Computed values

MgCdSSe (Pmm2, #25) (pressure: 1 GPa) was studied in DFT-PBEsol, where its calculated bandgap equals 1.6 eV.
Within DFT-HSE06, Nb2PdSi2 (Immm) (+0.75% uniaxial strain along [100]) is found to have a calculated bandgap of 0.0 eV.
PtS6F2 (C2/m, #12) (same cell size and shape as NiS6F2) was studied in DFT-HSE06, where its calculated bandgap equals 2.4 eV.
V2PdSi2 (Immm, #71) was studied in MS1, where its calculated bandgap equals 0.0 eV.